Simulation summary

Task: estimate the LAK on r²SCAN geometries result for a Zn atom (bonded to 4 O; to 5 O without the defect; 2.65 Å from the defect) at interstitial H (charge -1; as a hydroxyl; nearest metals Zn at 2.4 Å, Zn at 2.6 Å, Zn at 2.6 Å, Zn at 2.6 Å and Zn at 2.7 Å) in amorphous ternary oxide containing gallium and zinc in a mole ratio of 1 to 2 (remark: such values missed their lab check; a learned potential made the glass; metals trap two of the electrons, and in HSE06 such forms are almost never as stable as charge +1; includes a lasting rearrangement of the glass).
Answer: C_Q(⁶⁷Zn) 24.5 MHz

Task: estimate the HSE06 on r²SCAN geometries result for a Zn atom (bonded to 4 O and 1 H; to 4 O without the defect; 2.19 Å from the defect) at an O vacancy with one H 2.3 Å away (charge -1; as H on metal; the missing O was bonded to 2 Ga and 1 Zn; the metals nearest to the vacant site are Zn at 1.2 Å, Ga at 1.7 Å, Ga at 2.5 Å, Ga at 3.0 Å and Ga at 3.1 Å) in amorphous ternary oxide containing gallium and zinc in a mole ratio of 2 to 1 (remark: such values missed their lab check; a learned potential made the glass; metals trap two of the electrons).
Answer: C_Q(⁶⁷Zn) -19.8 MHz

Task: estimate the r2SCAN meta-GGA result for a Zn atom (bonded to 4 O; 3.72 Å from the defect) at interstitial H (charge -1; as H on metal; nearest metals Zn at 1.6 Å, Zn at 1.9 Å, In at 2.2 Å, Zn at 3.0 Å and In at 3.4 Å) in amorphous ternary oxide containing indium and zinc in a mole ratio of 1 to 2 (remark: such values missed their lab check; a learned potential made the glass; usually not the lowest form at this charge).
Answer: C_Q(⁶⁷Zn) 21.9 MHz and EFG tensor asymmetry 0.87

Task: estimate the r²SCAN with semicore states result for a Zn atom (bonded to 5 O at 1.95 to 2.46 Å) in amorphous In-Ga-Zn-O (In:Ga:Zn = 2:1:2) (defect-free, quenched sample 7) (remark: such values missed their lab check; a learned potential made the glass).
Answer: C_Q(⁶⁷Zn) 23.9 MHz

Q: What does r2SCAN meta-GGA give for a Zn atom (with a share of the trapped electrons; neighbours O at 2.01, 2.04 and 2.09 Å; nearest metal In at 2.84 Å; 1.75 Å from the defect) at an O vacancy holding one H (charge -1; as H on metal; the missing O was bonded to 2 In and 2 Zn; nearest metals Zn at 1.8 Å, In at 1.8 Å, Zn at 2.3 Å, In at 2.3 Å and Zn at 3.3 Å) in amorphous In-Zn oxide (In:Zn = 2:1) (remark: such values missed their lab check; a learned potential made the glass; the structure isn't a minimum in HSE06; it may ionize in a larger cell; metals trap two of the electrons, and in HSE06 such forms are almost never as stable as charge +1)?
A: The C_Q(⁶⁷Zn) is 22.9 MHz and the EFG tensor asymmetry is 0.68.

Task: estimate the r2SCAN meta-GGA result for a Zn atom (bonded to 4 O; 2.99 Å from the defect) at an O vacancy holding two H (charge 0; as two H on metals; the missing O was bonded to 4 Zn; nearest metals Zn at 1.8 Å, Zn at 2.1 Å, Zn at 2.4 Å, Zn at 2.8 Å and Ga at 3.4 Å) in amorphous In-Ga-Zn-O (In:Ga:Zn = 1:3:6) (remark: such values missed their lab check; a learned potential made the glass).
Answer: C_Q(⁶⁷Zn) 19.0 MHz and EFG tensor asymmetry 0.31

Task: estimate the r²SCAN with semicore states result for a Zn atom (bonded to 4 O at 1.88 to 2.19 Å) in amorphous In-Zn oxide (In:Zn = 1:3) (defect-free, quenched sample 6) (remark: such values missed their lab check; a learned potential made the glass).
Answer: C_Q(⁶⁷Zn) 31.0 MHz

Q: What does r2SCAN meta-GGA give for a Zn atom (bonded to 4 O; 3.87 Å from the defect) at an O vacancy holding one H (charge -1; as H on metal; the missing O was bonded to 2 In and 2 Zn; nearest metals Zn at 1.9 Å, In at 2.1 Å, Zn at 2.7 Å, In at 3.0 Å and Ga at 3.2 Å) in amorphous In-Ga-Zn-O (In:Ga:Zn = 1:1:2) (remark: such values missed their lab check; a learned potential made the glass; metals trap two of the electrons, and in HSE06 such forms are almost never as stable as charge +1; the sign means little, as η is near 1)?
A: The C_Q(⁶⁷Zn) is -10.7 MHz and the EFG tensor asymmetry is 0.99.

Task: estimate the LAK on r²SCAN geometries result for a Zn atom (neighbours O at 1.93, 2.02, 2.04 and 2.25 Å; H at 1.82 Å; nearest metal In at 2.80 Å; 1.82 Å from the defect) at an O vacancy with one H 2.2 Å away (charge -1; as H on metal; the missing O was bonded to 1 In, 1 Ga and 2 Zn; the metals nearest to the vacant site are Ga at 1.7 Å, Zn at 1.8 Å, Zn at 2.3 Å, In at 2.4 Å and Zn at 2.9 Å) in amorphous InGaZnO$_4$ cooled from the melt at 3 K/ps (remark: such values missed their lab check; a learned potential made the glass; metals trap two of the electrons, and in HSE06 such forms are almost never as stable as charge +1).
Answer: C_Q(⁶⁷Zn) -18.9 MHz and EFG tensor asymmetry 0.20

Q: What does LAK on r²SCAN geometries give for a Zn atom (bonded to 4 O at 1.88 to 2.12 Å) in amorphous In-Zn oxide (In:Zn = 1:5) (defect-free, quenched sample 6) (remark: such values missed their lab check; a learned potential made the glass)?
A: The C_Q(⁶⁷Zn) is -27.4 MHz.

Q: What does LAK on r²SCAN geometries give for a Zn atom (bonded to 5 O at 1.91 to 2.23 Å) in amorphous ternary oxide containing gallium and zinc in a mole ratio of 5 to 1 (defect-free, quenched sample 7) (remark: such values missed their lab check; a learned potential made the glass)?
A: The C_Q(⁶⁷Zn) is 36.3 MHz.

Q: What does LAK on r²SCAN geometries give for a Zn atom (bonded to 4 O; 3.68 Å from the defect) at an O vacancy holding two H (charge 0; as two H on metals; the missing O was bonded to 2 Ga and 1 Zn; nearest metals Ga at 1.6 Å, Ga at 2.1 Å, Zn at 2.1 Å, Ga at 3.2 Å and In at 3.5 Å) in amorphous In-Ga-Zn-O (In:Ga:Zn = 10:1:1) (remark: such values missed their lab check; a learned potential made the glass; includes a lasting rearrangement of the glass)?
A: The C_Q(⁶⁷Zn) is 23.0 MHz.

Q: What does LAK on r²SCAN geometries give for a Zn atom (bonded to 4 O; 2.52 Å from the defect) at interstitial H (charge -1; as a hydroxyl; nearest metals Zn at 2.4 Å, Zn at 2.5 Å, Ga at 2.6 Å, Ga at 2.7 Å and Zn at 2.7 Å) in amorphous ternary oxide containing gallium and zinc in a mole ratio of 1 to 1 (remark: such values missed their lab check; a learned potential made the glass; metals trap two of the electrons; includes a lasting rearrangement of the glass)?
A: The C_Q(⁶⁷Zn) is -26.6 MHz.

Q: What does LAK on r²SCAN geometries give for a Zn atom (bonded to 4 O; to 5 O without the defect; 2.35 Å from the defect) at an O vacancy (charge 0; the missing O was bonded to 4 Zn; nearest metals Zn at 1.6 Å, Zn at 1.7 Å, Zn at 1.9 Å, Zn at 2.4 Å and Zn at 3.1 Å) in amorphous ternary oxide containing gallium and zinc in a mole ratio of 1 to 5 (remark: such values missed their lab check; a learned potential made the glass)?
A: The C_Q(⁶⁷Zn) is 18.9 MHz.

Task: estimate the LAK on r²SCAN geometries result for a Zn atom (bonded to 5 O; to 4 O without the defect; 3.67 Å from the defect) at interstitial H (charge -1; as H on metal; nearest metals Zn at 1.6 Å, Ga at 2.2 Å, Ga at 2.6 Å, Ga at 3.0 Å and Zn at 3.1 Å) in amorphous In-Ga-Zn-O (In:Ga:Zn = 1:1:4) (remark: such values missed their lab check; a learned potential made the glass; usually not the lowest form at this charge; includes a lasting rearrangement of the glass).
Answer: C_Q(⁶⁷Zn) 8.9 MHz

Q: What does LAK on r²SCAN geometries give for a Zn atom (bonded to 5 O at 1.95 to 2.20 Å) in amorphous In-Ga-Zn-O (In:Ga:Zn = 3:2:1) (defect-free, quenched sample 3) (remark: such values missed their lab check; a learned potential made the glass)?
A: The C_Q(⁶⁷Zn) is -14.4 MHz.

Q: What does r2SCAN meta-GGA give for a Zn atom (bonded to 4 O; to 5 O without the defect; 2.59 Å from the defect) at an O vacancy with one H 2.4 Å away (charge -1; as H on metal; the missing O was bonded to 2 In, 1 Ga and 1 Zn; the metals nearest to the vacant site are In at 1.5 Å, In at 1.8 Å, Zn at 2.6 Å, Ga at 2.9 Å and Zn at 3.7 Å) in amorphous In-Ga-Zn-O (In:Ga:Zn = 5:1:3) (remark: such values missed their lab check; a learned potential made the glass; it may ionize in a larger cell; metals trap two of the electrons, and in HSE06 such forms are almost never as stable as charge +1)?
A: The C_Q(⁶⁷Zn) is -24.6 MHz and the EFG tensor asymmetry is 0.72.

Task: estimate the r2SCAN meta-GGA result for a Zn atom (bonded to 4 O; 2.58 Å from the defect) at interstitial H (charge -1; as a hydroxyl; nearest metals Ga at 2.3 Å, Zn at 2.6 Å, Ga at 2.6 Å, In at 2.8 Å and Zn at 2.9 Å) in amorphous In-Ga-Zn oxide (In:Ga:Zn = 1:4:1) (remark: such values missed their lab check; a learned potential made the glass; metals trap two of the electrons, and in HSE06 such forms are almost never as stable as charge +1; includes a lasting rearrangement of the glass).
Answer: C_Q(⁶⁷Zn) -26.1 MHz and EFG tensor asymmetry 0.52

Q: What does LAK on r²SCAN geometries give for a Zn atom (bonded to 5 O; to 4 O without the defect; 3.82 Å from the defect) at an O vacancy (charge 0; the missing O was bonded to 3 Ga; nearest metals Ga at 1.6 Å, Ga at 2.5 Å, Zn at 2.6 Å, Ga at 2.6 Å and Ga at 3.3 Å) in amorphous In-Ga-Zn-O (In:Ga:Zn = 1:3:2) (remark: such values missed their lab check; a learned potential made the glass; the sign means little, as η is near 1)?
A: The C_Q(⁶⁷Zn) is -16.4 MHz.

Task: estimate the HSE06 on r²SCAN geometries result for a Zn atom (bonded to 4 O; 3.47 Å from the defect) at interstitial H (charge -1; as a hydroxyl; nearest metals Ga at 2.5 Å, Ga at 2.5 Å, Ga at 2.8 Å, In at 2.8 Å and In at 3.0 Å) in amorphous In-Ga-Zn-O (In:Ga:Zn = 1:2:1) (remark: such values missed their lab check; a learned potential made the glass; it may ionize in a larger cell; metals trap two of the electrons, and in HSE06 such forms are almost never as stable as charge +1; includes a lasting rearrangement of the glass; the sign means little, as η is near 1).
Answer: C_Q(⁶⁷Zn) -28.0 MHz

Q: What does HSE06 on r²SCAN geometries give for a Zn atom (bonded to 4 O; 2.56 Å from the defect) at interstitial H (charge -1; as H on metal; nearest metals Ga at 1.9 Å, Ga at 2.0 Å, In at 2.0 Å, Zn at 2.6 Å and In at 3.3 Å) in amorphous In-Ga-Zn-O (In:Ga:Zn = 2:3:1) (remark: such values missed their lab check; a learned potential made the glass; usually not the lowest form at this charge)?
A: The C_Q(⁶⁷Zn) is 23.2 MHz.

Q: What does HSE06 on r²SCAN geometries give for a Zn atom (bonded to 4 O; 3.62 Å from the defect) at an O vacancy holding one H (charge +1; as H on metal; the missing O was bonded to 3 In and 1 Zn; nearest metals In at 2.1 Å, In at 2.2 Å, Zn at 2.6 Å, In at 2.7 Å and Zn at 2.9 Å) in amorphous In-Ga-Zn-O (In:Ga:Zn = 3:1:1) (remark: such values missed their lab check; a learned potential made the glass)?
A: The C_Q(⁶⁷Zn) is 15.0 MHz.

Task: estimate the r2SCAN meta-GGA result for a Zn atom (bonded to 5 O; 3.54 Å from the defect) at interstitial H (charge -1; as a hydroxyl; nearest metals In at 2.6 Å, In at 2.7 Å, In at 2.7 Å, In at 2.7 Å and In at 2.7 Å) in amorphous In-Ga-Zn oxide (In:Ga:Zn = 4:1:1) (remark: such values missed their lab check; a learned potential made the glass; the structure isn't a minimum in HSE06; it may ionize in a larger cell; metals trap two of the electrons, and in HSE06 such forms are almost never as stable as charge +1).
Answer: C_Q(⁶⁷Zn) -19.0 MHz and EFG tensor asymmetry 0.52

Task: estimate the LAK on r²SCAN geometries result for a Zn atom (bonded to 4 O; 2.77 Å from the defect) at an O vacancy with one H 2.6 Å away (charge -1; as H on metal; the missing O was bonded to 2 In and 2 Zn; the metals nearest to the vacant site are In at 1.6 Å, In at 1.9 Å, Zn at 2.6 Å, Zn at 2.7 Å and Zn at 2.9 Å) in amorphous In-Ga-Zn-O (In:Ga:Zn = 5:1:6) (remark: such values missed their lab check; a learned potential made the glass; it may ionize in a larger cell; metals trap two of the electrons, and in HSE06 such forms are almost never as stable as charge +1; the sign means little, as η is near 1).
Answer: C_Q(⁶⁷Zn) 26.6 MHz